{"formula": "CuRhS4Si", "sg": "Imma", "case": "(101)-oriented surface, Si termination above Cu, from the bulk band edges", "xc": "r2SCAN meta-GGA", "ionization energy [eV]": 5.25}
{"formula": "CdZnS2", "sg": "Cm", "case": "(010) surface, ending in CdZnS2 over CdZnS2, from the bulk band edges", "xc": "r2SCAN meta-GGA", "ionization energy [eV]": 6.23}